Within ωB97M-V//r2SCAN+rVV10, the reaction [C2H3O2]* + Hf(NEtMe)4 → NEtMe* + [C2H3O2]Hf(NEtMe)3 (Hf(NEtMe)4 = tetrakis(ethylmethylamido)hafnium) at a full inhibitor layer of acetic acid (bound by AcOH + NH2* → C2H3O2* + NH3; 4.3 per nm²), less one molecule per cell, on a-Si3N4 surface bearing 4.3 NH2 groups and 4.3 NH groups per nm² (in-plane cell area 1.16 nm²) (remark: not checked against measurements; from a constrained structure, not a true saddle; its edge-sharing tetrahedra may be unusually reactive; one patch of a glass that a learned potential made; the slab has a lower form) is found to have an ETS − E(separated reactants) of 0.67 eV.
(2,4-dimethylpentadienyl)(ethylcyclopentadienyl)ruthenium adsorbed on bare W(110) surface (in-plane cell area 1.13 nm²) was studied in r2SCAN+rVV10 (remark: crowded by its periodic images; the adsorbed molecule has a nearly broken bond), where its change in the surface-normal dipole moment per cell on adsorption, positive if its positive end is on the vacuum side equals 1.04 e Å, its work-function shift on adsorption equals -1.68 eV, its zero-point energy correction to the adsorption energy equals -0.25 eV and its harmonic-limit adsorption entropy at 250 °C, 1 bar equals -232 J/(mol K).
SiHMe3 adsorbed on amorphous HfO2 with 6.7 OH per nm² (coverage 0.84 per nm², intact) was studied in RPBE-D3//r2SCAN+rVV10 (remark: not checked against measurements; one small patch, and a learned potential made the glass), where its binding energy to the surface (negative if bound) equals -0.71 eV.
the aqueous cleavage of the Si-C bond of Si(OH)3-C≡CH (a cluster model of a low-k film, as made or after a plasma) by HF (3 further explicit waters, etchant at 1 mol/L, associative path) was studied in ωB97M-V/SMD//B3LYP-D4 (remark: this method missed its lab check), where its G(reactant complex) − G(separated reactants) at 25 °C equals 17.1 kJ mol⁻¹, its Gibbs activation energy ΔG‡ of TS1 measured from the separate reactants (2 H transfers with formation of the Si-F bond, 25 °C) equals 54.3 kJ mol⁻¹, its Gibbs free energy change for forming the intermediate adduct from the separated reactants at 25 °C equals 34.8 kJ mol⁻¹, its Gibbs energy at 25 °C of the second activated complex (Si–C bond scission and 2 hydrogen transfers) taking the separated reactants as zero equals 80.7 kJ mol⁻¹ and its ΔG of the product complex vs. separated reactants (25 °C) equals -68.9 kJ mol⁻¹.